Calculated properties

When Hf2Si (space group I4/mcm, tetragonal) is calculated with LDA+SOC (remark: doubtful: it includes the strain energy of another functional's geometry), the formation energy from the elements is -0.8 eV atom⁻¹. Experiment gives it a formation enthalpy of -190 kJ/mol (298 K). When Co4ScSi4Zr (space group Cmmm, orthorhombic) is calculated with vdW-DF, the formation energy from the elements is -0.7 eV atom⁻¹.